Calculated properties

## amorphous Ga2O3, O atom (bonded to 3 Ga; 2.94 Å from the defect) at an O vacancy (charge 0; the missing O was bonded to 3 Ga; nearest metals Ga at 1.6 Å, Ga at 1.6 Å, Ga at 1.9 Å, Ga at 3.4 Å and Ga at 3.5 Å)
HSE06 on r2SCAN geometries results
remark: such values missed their lab check; a learned potential made the glass; the sign means little, as η is near 1
electric quadrupole coupling constant C_Q of the O-17 nucleus: 4.30 MHz

## In-Ga-Zn oxide (amorphous, 1:3:2 metal atomic ratio), O atom (bonded to 2 In, 1 Ga and 1 Zn; to 2 In and 1 Ga without the defect; 2.58 Å from the defect) at interstitial H (charge -1; as H on metal; nearest metals Zn at 1.6 Å, Ga at 2.2 Å, Zn at 2.7 Å, Ga at 2.9 Å and In at 3.0 Å)
HSE06 on r2SCAN geometries results
remark: such values missed their lab check; a learned potential made the glass; usually not the lowest form at this charge
electric quadrupole coupling constant C_Q of the O-17 nucleus: 3.13 MHz